Computed values

crystal & system & method & remark & result \\
\hline
non-crystalline In$_2$O$_3$ & In atom (bonded to 6 O; 3.67 Å from the defect) at interstitial H (charge -1; as a hydroxyl; nearest metals In at 2.2 Å, In at 2.4 Å, In at 2.5 Å, In at 3.0 Å and In at 3.4 Å) & LAK on r2SCAN geometries & such values missed their lab check, which had only other elements; a learned potential made the glass; it may ionize in a larger cell; metals trap two of the electrons, and in HSE06 such forms are almost never as stable as charge +1 & indium-115 quadrupolar coupling C_Q -188 MHz \\
a-HfO$_2$ with a surface OH coverage of 6.7 per nm² & bis(cyclopentadienyl)dimethylhafnium adsorbed on a full inhibitor layer of acetylacetone (enol) (bound by Hacac + OH* → C5H7O2* + H2O; 3.3 per nm²), less one molecule per cell,, 1.19 nm² cell & HSE06-D3(BJ)//r2SCAN+rVV10 & not checked against measurements; one patch of a glass that a learned potential made & energy change on adsorption of the intact molecule (negative if bound) -0.69 eV \\